DFT-r2SCAN gives CdAuAgO₂ [#15] a volume per atom of 18 Å3/atom.